Calculated properties

1. ordered In0.75Ga0.25Te0.25Se0.75 in Pmn2_1, neutral Se-on-Ga antisite defect, supercell size: 32 atoms, reference: pure elements: PET-OMat-S+D3(BJ) (machine-learned potential) ΔEf 1.8 eV
2. PtV2Se6 in C2/m, neutral V interstitial, 27-atom cell, from the pure elements: r2SCAN+D3(BJ) ΔEf -1.6 eV
3. ordered Sc0.4Ga0.2Al0.4N in R3m, neutral missing Sc atom (site 2 of 2), supercell size: 40 atoms, reference: pure elements: optB88-vdW (remark: doubtful: it includes the strain energy of another functional's geometry) ΔEf 8.4 eV
4. Hf2Pt3Se5Te5 in P1, neutral Te vacancy (site 2 of 5), 30-atom cell, from the pure elements: PET-OMat-S (machine-learned potential) (remark: doubtful: it includes the strain energy of another functional's geometry) ΔEf 1.4 eV
5. ordered Ga1.5Al1.5N2P in P3m1, neutral Ga-on-P antisite defect (site 1 of 2), supercell size: 36 atoms, reference: pure elements: SevenNet-l3i5 (machine-learned potential) ΔEf 1.1 eV
6. intermetallic BaMg3La2 in P4/mmm, neutral O interstitial, supercell size: 24 atoms, reference: pure elements: PBEsol ΔEf -5.1 eV
7. cesium uranium copper selenide (CsUCuSe3) in Cmcm, neutral Cu-on-U antisite defect, supercell size: 36 atoms, reference: pure elements: r²SCAN (remark: doubtful: it includes the strain energy of another functional's geometry) ΔEf 5.1 eV
8. HfTiMo2N2 in Pm, neutral Mo-on-Hf antisite, 24-atom cell, from the pure elements: optB88-vdW (remark: doubtful: it includes the strain energy of another functional's geometry) ΔEf 1.6 eV
9. Cd5ZnSe6 in P3m1, neutral Zn-on-Se antisite (site 5 of 6), 36-atom cell, from the pure elements: PBEsol (remark: doubtful) ΔEf 3.9 eV
10. ordered SnS1.75Te0.25 in Pm, neutral Sn-on-S antisite defect (site 4 of 7), supercell size: 24 atoms, reference: pure elements: r2SCAN+D3(BJ) ΔEf 2.0 eV
11. ordered W0.5Mo0.5P1.25As0.75 in Cm, neutral Mo-on-W antisite defect (next to 3 As and 4 P), supercell size: 36 atoms, reference: pure elements: PBEsol ΔEf -0.5 eV
12. CaCuF6 in R-3, neutral H interstitial, 32-atom cell, from the pure elements: LDA (remark: doubtful: it includes the strain energy of another functional's geometry) ΔEf -3.6 eV